DFT results

| Compound | Symmetry | System | Method | Néel temperature T_N from a fit to the energies of magnetic orderings [K] |
|---|---|---|---|---|
| tetragonal Fe₃SbAs₂O₁₂ | I4₁md | transition: Néel | r2SCAN+U fit to orders, Monte Carlo | 138 |